Calculated properties

According to r2SCAN, intermetallic Ti6NbAl5 (#65) has a net spin moment of 0.1 μ_B/atom.
According to r2SCAN+U, the americium zirconium titanium oxide Am2ZrTiO6 (#87) has a net spin moment of 1.4 μ_B/atom.
At the r2SCAN+U level, Sr4Mn3O8Cl2 (I4/mmm) shows a net spin moment of 0.0 μ_B/atom.
According to r2SCAN+U, Tl2MnGeF6 (Fm-3m) has a net spin moment of 0.0 μ_B/atom.
At the r2SCAN+rVV10 level, the strontium europium chloride Sr3EuCl8 (#139) shows a net spin moment of 0.6 μ_B/atom.
At the r2SCAN+U level, the calcium lutetium titanium oxide Ca3LuTi4O12 (#6) shows a net spin moment of 0.1 μ_B/atom.
At the r2SCAN level, PuOF (#129) shows a net spin moment of 0.0 μ_B/atom.
According to r2SCAN, Hf3Zr3FeGa2 (P-62m) has a net spin moment of 0.0 μ_B/atom.
At the r2SCAN+U+rVV10 level, the potassium iron bromide K3Fe2Br8 (#2) shows a net spin moment of 0.0 μ_B/atom.
At the r2SCAN level, intermetallic Sc3CoSn2 (#62) shows a net spin moment of 0.0 μ_B/atom.
According to r2SCAN, intermetallic ScTaAl2 (#47) has a net spin moment of 0.0 μ_B/atom.
At the r2SCAN level, intermetallic NiIr (#8) shows a net spin moment of 0.6 μ_B/atom.
According to r2SCAN, intermetallic FeIr6Zn (#123) has a net spin moment of 0.0 μ_B/atom.
At the r2SCAN level, the vanadium tungsten chromium boride VW3Cr2B4 (#38) shows a net spin moment of 0.0 μ_B/atom.
At the r2SCAN+U+rVV10 level, KVSbI6 (P312) shows a net spin moment of 0.0 μ_B/atom.
According to r2SCAN, the molybdenum chromium boride Mo3CrB4 (#44) has a net spin moment of 0.0 μ_B/atom.
According to r2SCAN+U, InCrF5 (Immm) has a net spin moment of 0.0 μ_B/atom.
According to r2SCAN, the beryllium manganese selenide BeMnSe2 (#122) has a net spin moment of 0.0 μ_B/atom.
According to r2SCAN, Ni2Ba2Sb2N (#12) has a net spin moment of 0.1 μ_B/atom.
According to r2SCAN+U+rVV10, MoS2Br12 (#12) has a net spin moment of 0.0 μ_B/atom.
According to r2SCAN+rVV10, C30H22Co2N4O10 (#2) has a net spin moment of 0.0 μ_B/atom.
At the r2SCAN level, the iron nickel germanide Fe6NiGe (#12) shows a net spin moment of 2.1 μ_B/atom.
According to r2SCAN+U, the rubidium calcium uranium iodide RbCaUI6 (#163) has a net spin moment of 0.3 μ_B/atom.
At the r2SCAN+rVV10 level, VRbP2S7 (#5) shows a net spin moment of 0.0 μ_B/atom.
According to r2SCAN+U, Cu2NbV3P6O24 (#1) has a net spin moment of 0.1 μ_B/atom.
At the r2SCAN level, the barium rhodium indium antimonide Ba2Rh4InSb3 (#115) shows a net spin moment of 0.0 μ_B/atom.
According to r2SCAN+U, K2NiCl3F (Immm) has a net spin moment of 0.0 μ_B/atom.
According to r2SCAN+rVV10, C6H6MnO6S (#62) has a net spin moment of 0.0 μ_B/atom.
At the r2SCAN+U level, PuVF6 (C2/m) shows a net spin moment of 0.9 μ_B/atom.
According to r2SCAN+U, CeFe3B4O12 (#155) has a net spin moment of 0.0 μ_B/atom.
According to r2SCAN+U, the rubidium indium neptunium chloride RbIn2NpCl6 (#146) has a net spin moment of 0.4 μ_B/atom.
According to r2SCAN, the yttrium manganese nickel phosphide Y2MnNi3P4 (#115) has a net spin moment of 0.0 μ_B/atom.